Simulation summary

crystal  space group  case  functional  remark  result
gaseous SO2I2  -  name: diiododioxosulfur  binary-encounter-Bethe (BEB) theory on G0W0 levels//ωB97X-D3(BJ)  not checked against measurements  total electron-impact ionization cross section at 12 eV 0.866 Å²; total electron-impact ionization cross section at 15 eV 3.19 Å²; total electron-impact ionization cross section at 20 eV 6.76 Å²; total electron-impact ionization cross section at 30 eV 11.6 Å²; total electron-impact ionization cross section at 50 eV 15.1 Å²; total electron-impact ionization cross section at 70 eV 15.6 Å²
GaN  -  complex of a Sn-for-Ga substitution and a Fe-for-Ga substitution, charge +1, spin 5/2, about Cs symmetry, nucleus: Ga with 4 N at 1.94 to 1.95 Å, 3.19 Å from the atom with the most spin, mean of 2 alike  r2SCAN on HSE06 geometries  -  quadrupole coupling eQVzz/h of ⁶⁹Ga -2.70 MHz; net spin on the atom (in its Voronoi cell) 0.011 electrons
the transition state of the gas-phase oxidative addition PtCl2(CO) + HF → PtHCl2F(CO)  -  singlet path  ωB97X-D3(BJ)  -  F-H distance (breaking bond) 1.52 Å; F-H Mayer bond order (breaking bond) 0.24; Pt-F distance (forming bond) 1.98 Å; Pt-F Mayer bond order (forming bond) 0.56; Pt-H distance (forming bond) 1.57 Å; Pt-H Mayer bond order (forming bond) 0.71
hydroxylated monoclinic HfO2(-111), with 2.3 terminal OH and 2.3 bridging OH per nm²  -  surface Hf atom (bonded to 6 O, and to N of the adsorbate; 1.8 Å below the adsorbate-free surface's top heavy atom) beside intact adsorbed MeNH2, coverage 0.76 per nm²  r2SCAN ΔSCF on r2SCAN+rVV10 geometries  its lab check passed, but had no case like this; less sure for a transition metal in a compound  core-level Hf 4f7/2 binding-energy shift (relative to the substrate's own line) 0.08 eV; initial-state part of the Hf 4f7/2 shift (relative to the substrate's own line) 0.02 eV; final-state (screening) part of the Hf 4f7/2 shift (relative to the substrate's own line) 0.06 eV
gas-phase dissociative ionization e⁻ + SbCl2(OtBu) → SbCl(OtBu)⁺ + Cl + 2 e⁻  -  -  B2GP-PLYP-D3(BJ)//ωB97X-D3(BJ)  not checked against measurements  thermochemical threshold energy at 0 K 10.74 eV
extra S atom at the dangling bond of a Si atom bound to three C atoms near the interface of SiO₂ on the (0001) and (000-1) faces of 4H-SiC  -  0.8 Å into the 4H-SiC from its (0001) silicon-face interface with SiO₂ (interface 1)  TASK  one site in one model; a lower structure may be missing; the passivant also bonds to other atoms; its rebonding leaves an atom further out short of a bond; its depth differs with its charge; the same calculation in HSE06 missed its lab check  transition level above valence band of 4H-SiC (+1/0) 0.30 eV
adsorbate-free Ta(110)  -  Cl atom (in BCl; bonded to B) of reacted BCl3 (split into BCl (on Ta) and 2 × Cl (on Ta)), at a coverage of 0.81/nm²  r2SCAN ΔSCF on r2SCAN+rVV10 geometries  not checked against measurements; other products may be lower  core-level Cl 2p3/2 binding-energy shift (relative to Cl bonded to B in gaseous BCl3, after adding the adsorbate-free surface's work function) -3.50 eV; initial-state part of the Cl 2p3/2 shift (relative to Cl bonded to B in gaseous BCl3, after adding the adsorbate-free surface's work function) -0.50 eV; final-state (screening) part of the Cl 2p3/2 shift (relative to Cl bonded to B in gaseous BCl3, after adding the adsorbate-free surface's work function) -3.00 eV
Ia-3 In₂O₃ with 4.8×10²⁰ Lu atoms/cm³ occupying 1.56% of the In positions  -  periodically repeated neutral dopants, site with 6 O neighbors and point symmetry 2, r2SCAN lattice constants of the pristine host, no SOC  LAK on r2SCAN geometries  not checked against measurements  calculated band gap of the undoped host 1.917 eV
reaction Si₃H₈* → SiH₃SiH₂* + SiH₃* on Si-terminated tetragonal MoSi₂(112) precovered with 2.4 (CH₃)₃CN per nm²  -  lateral cell area: 1.65 nm²  RPBE//rev-vdW-DF2  the barrier may be too high, as the path starts above the reactants' lowest state; the layer rearranges into a higher form than its reference, and a lower one may exist; only an estimate, as no saddle converged; the clean surface's cell may differ in width  energy of the transition state less that on the clean surface, both relative to the gas 1.47 eV
stack of fcc aluminum (111) topped by B20-phase CoSi (001)  -  bottom layer named first, 15:5 surface-cell coincidence, residual strain ≤ 3%, close-packed rows at 3° to those of the preceding crystal  RPBE  the same calculation in r2SCAN missed its lab check; an idealized interface  work of adhesion (between the lower Al and the upper CoSi) 1.89 J/m²
amorphous oxide with a metal composition of In:Ga:Zn = 5:1:6  -  O atom (bonded to 1 Ga and 2 Zn; 3.63 Å from the defect) at interstitial H (charge -1; as a hydroxyl; nearest metals Zn at 2.4 Å, Zn at 2.4 Å, In at 2.6 Å, In at 2.7 Å and Ga at 3.1 Å)  HSE06 on r2SCAN geometries  such values missed their lab check; a learned potential made the glass; it may ionize in a larger cell; metals trap two of the electrons, and in HSE06 such forms are almost never as stable as charge +1  quadrupole coupling C_Q of ¹⁷O 4.50 MHz
clean (0001)-oriented β-Si₃N₄ surface  -  etch step PF3(g) → F (on 1 Si) + PF2 (on 1 N and 1 Si) (PF3 breaking its P-F bond), 1.50 nm² slab model  HSE06-D3(BJ)//r2SCAN+rVV10  not checked against measurements; the adsorbed state is a chemically bound adduct; the path starts from an adduct; the surface is metastable, as it has a lower form  adsorption energy before reaction (negative if bound) -1.75 eV
amorphous oxide with a metal composition of In:Ga:Zn = 10:1:1  -  O atom (bonded to 2 In and 1 Ga; 3.84 Å from the defect) at an O vacancy holding one H (charge -1; as H on metal; the missing O was bonded to 4 In; nearest metals In at 2.0 Å, In at 2.4 Å, Zn at 2.6 Å, In at 2.8 Å and In at 2.8 Å)  r²SCAN  not checked against measurements; a learned potential made the glass; it may ionize in a larger cell; metals trap two of the electrons, and in HSE06 such forms are almost never as stable as charge +1; includes a lasting rearrangement of the glass; without the cell's charged background, about 0.2 eV higher per unit of positive charge; with the core hole its sign may differ  initial-state O 1s binding-energy shift (relative to its element's mean in the defect-free film) -0.25 eV; initial-state O 1s binding-energy shift (relative to the same atom without the defect) 0.18 eV
hydroxylated α-Al₂O₃(0001) surface with 15.3 bridging OH groups per nm²  -  intact adsorbed Mg(EtCp)2, at a coverage of 0.73/nm²  r2SCAN on r2SCAN+rVV10 geometries  partly dissociated, with a bond stretched by over 18%  shift of the vacuum level by the adsorbate (relative to the adsorbate-free surface) 1.82 eV
HfO₄Zr  Pc, No. 7  complex of an Y-for-Hf substitution and a Sr-for-Hf substitution, polar orthorhombic phase, Hf and Zr in alternate (001) planes, charge 0, spin 1/2, about C1 symmetry, nucleus: O with 2 Zr at 2.07 to 2.08 Å, 1 Y at 2.25 Å and 1 Sr at 2.86 Å, 2.63 Å from the atom with the most spin  r2SCAN on HSE06 geometries  a lower, rearranged state exists; in a test radical the isotropic part was over 25% off the all-electron value  isotropic ¹⁷O hyperfine coupling a -14.5 MHz; axial ¹⁷O hyperfine coupling b (A∥ = a + 2b) -10.9 MHz
the gas-phase oxidative addition IrCl3 + Si2H6 → Ir(SiH3)2Cl3  -  -  ωB97X-D3(BJ)  -  activation entropy at 298 K and 1 bar (from separated reactants, triplet path) -177.5 J/(mol K); zero-point contribution to the activation enthalpy (from separated reactants, triplet path) 3.6 kJ/mol